Calculated properties

HSE06 predicts that CoRh2Se2O2 (Imma) (remark: doubtful: it includes the strain energy of another functional's geometry) has an enthalpy of formation of -0.52 eV per atom.